crystal	case	method	remark	Arrhenius Ea for molecular desorption at 250 °C [eV]	log10 of the molecular desorption rate constant in s⁻¹ at 150 °C	log10 of the molecular desorption rate constant in s⁻¹ at 250 °C	log10 of the molecular desorption rate constant in s⁻¹ at 350 °C
amorphous SiO2 with 4.1 OH per 100 Å² of surface	bis(cyclopentadienyl)dimethylhafnium adsorbed on a full inhibitor layer of (dimethylamino)trimethylsilane (bound by SiMe3(NMe2) + H* → SiC3H9* + C2H7N; 2.8 per nm²), less one molecule per cell,, simulation cell cross-section 1.45 nm²	transition-state theory on rev-vdW-DF2//r²SCAN+rVV10	not checked against measurements; one patch of a glass that a learned potential made; the slab has a lower form; with estimated vibrations	0.59	10.7	12.1	13.0